First-principles data

formula	theory	remark	interlayer binding energy per unit area [meV Å⁻²]	separation between the two sheets [angstrom]	interface dipole [eV]
2D heterostructure PtTeSe/PtSe2	r²SCAN+rVV10	-	15.5	3.33	0.108
2D heterostructure LaOCl/WTe2	r²SCAN+rVV10	-	13.0	3.58	-0.0753
2D heterostructure Mo0.25W0.75S2/HgI2	r²SCAN+rVV10	-	11.5	3.53	0.00602
2D heterostructure SnS/MoSe2	r²SCAN+rVV10	-	19.6	3.37	-0.0765
2D heterostructure Mo0.25W0.75S2/HfSSe	r²SCAN+rVV10	-	15.9	3.40	-0.0281
2D heterostructure PdS2/WS2	r²SCAN+rVV10	-	16.6	3.24	-0.0261
2D heterostructure In2Se3-oct/ZrSeS	r²SCAN+rVV10	-	13.3	3.34	-0.0281
2D heterostructure GeBi2Te4/SnS2	r²SCAN+rVV10	-	13.5	3.49	-0.182
Mo0.25W0.75Te2 on PtSeS	r²SCAN+rVV10	-	16.1	3.57	-0.229
2D heterostructure WTeSe/SnSe	r²SCAN+rVV10	-	20.1	3.35	0.0152
2D heterostructure Mg(OH)2/SbI3	r²SCAN+rVV10	-	10.9	2.53	-0.136
2D heterostructure BiTeBr/phosphorene	r²SCAN+rVV10	unreliable, as it has next to no gap	12.8	3.43	-0.00269